crystal  space group  theory  remark  energy relative to the composition-weighted average of Ta₃Ni and V₃Ni in their Pm-3n forms [meV/atom]
Ni₂VTa₅  P-4m2  HSE12s  doubtful: it includes the strain energy of another functional's geometry  13.31